interface of In<sub>x</sub>Ga<sub>1−x</sub>As (x = 0.875) with InAs<sub>1−x</sub>P<sub>x</sub> (x = 0.375) (substrate: InAs(001))
functional: HSE06 + SOC
CBO (second layer − the first layer): 0.178 eV
VBO (first layer − the second layer): 0.124 eV
calculated band gap of the first layer: 0.256 eV
calculated band gap of the second layer: 0.558 eV